Simulation summary

DFT (r2SCAN) gives Co replacing Pd in tetragonal MnFe2Pd2Ni7 in P-4m2, tetragonal (substituted fraction x = 1/8) a lattice constant a of 3.606 Å, a lattice constant c of 10.81 Å, a mean distance from the doped site to its 12 nearest neighbours of 2.526 Å and a change in volume per atom of -0.827 %.
r2SCAN+SOC gives the tetragonal WIr2Al (110) surface in P4/mmm, tetragonal (thickness t = 6.0 Å) a density of states within about 0.2 eV of the Fermi level of 0.651 states/eV per atom.